Calculated properties

When the reaction O-H* + BCl3 → O-BCl2* + HCl on a-SiO2 with an OH site density of 4.1 sites/nm² (1.45 nm² cell) is calculated with r2SCAN+rVV10 (remark: one patch of a glass that a learned potential made; the slab has a lower form), the r(B–O) for the bond formed, product structure is 1.35 Å.